First-principles data

HSE06 on r²SCAN geometries predicts that the non-dissociated 60° dislocation in AlAs (aluminium arsenide) in F-43m (Burgers vector 1/2⟨110⟩, line along ⟨110⟩, glide plane (111), core structure: glide set, with a 5/7 ring and a single period, dipole array with cores 20 Å apart) (remark: this method missed its lab check) has an E_HOMO − E_VBM(bulk) over both dislocation cores, with bulk Eg = 2.09 eV of 0.43 eV and a lowest unoccupied level relative to the bulk VBM (over both cores, bulk band gap 2.09 eV) of 1.65 eV.
dielectric-dependent r²SCAN hybrid on r²SCAN geometries gives the Shockley partial of 90° character in AlP (aluminum monophosphide) in F-43m (Burgers vector 1/6⟨112⟩, line along ⟨110⟩, glide plane (111), core structure: glide set, with the double-period reconstruction, dipole array with cores 19 Å apart) (remark: the same calculation in HSE06 missed its lab check) an E_HOMO − E_VBM(bulk) over both dislocation cores, with bulk Eg = 2.58 eV of 1.17 eV and a lowest unoccupied level relative to the bulk VBM (over both cores, bulk band gap 2.58 eV) of 2.44 eV.